First-principles data

Compound  System  Method  Remark  Activation energy of the vacancy hop relative to Cu's own (barrier difference less binding) [eV]
Sn on Cu's site in amorphous Cu50Ta50  mean over sites  r2SCAN  this method missed its lab check; a learned potential made the glass; only 1 site gave a value; sites were chosen for an easy hop of the host's atom  -0.15